DFT results

Bi2Se2Te, I_Se center (6-fold site) in a sheet, 1 out of 14
functional: r²SCAN-L
remark: doubtful
electron work function: 3.99 eV

YPdAl (space group Pnma), (001) surface, 11.5 Å film
functional: DFT (PBEsol)
electron work function: 3.32 eV

CaAgGe2 (space group P21/m), (010) surface, 6.4 Å film
functional: r²SCAN+SOC
electron work function: 3.61 eV

Fe3Si4 (space group C2/m, #12), (010) slab, 9.0 Å thin film
functional: DFT (PBEsol)
remark: doubtful: the cells may be in different spin or electronic states, so their differences needn't come from the stated change
electron work function: 4.74 eV